First-principles data

crystal	symmetry	system	functional	remark	result
Ruddlesden-Popper Ba2SnO4	-	[001]–[100] shear strain: +4.5%	hybrid DFT (HSE06)	-	mean NN distance 2.230 Å; min. O–1NN distance 2.057 Å; maximum first-shell bond length around oxygen 2.077 Å
AlAsSiS	P3m1	-	TASK	-	conduction-band effective mass 0.58 mₑ
AgGa3As2Te2	P-4m2	keeping the AgAl3As2Te2 lattice	PET-OMAD-S (machine-learned potential)	-	min. optical phonon freq. at Γ (imag. as negative) 33.59 1/cm
ZnPbSn2P3Sb	P1	(100) in-plane biaxial strain of -1%	DFT (r2SCAN)	-	average volume per atom 27.3 Å3/atom
RhAl3	Pm-3n	-	PBEsol+DMFT	-	maximum long-time d-shell magnetic moment in the paramagnetic phase 0.029 Bohr magnetons; largest equal-time local magnetic moment of any d shell 1.147 Bohr magnetons; quasiparticle mass renormalization 1.042
Ag3PS4	Pmn21	-	optB88-vdW	doubtful: it includes the strain energy of another functional's geometry	E_form -0.26 eV per atom
Rb3BiF6	R3	-	DFT (PBEsol)	-	elastic tensor component C44 10.36 GPa; Poisson's ratio (Hill) 0.330; aggregate compressional wave velocity V_P 2.889 km/s; polycrystalline transverse sound velocity 1.455 km/s; Debye temperature from elastic wave velocities 173.1 K
Zr2Ti3Ir	R-3m	-	DFT (PBEsol)	-	min. optical phonon freq. at Γ (imag. as negative) 104.3 1/cm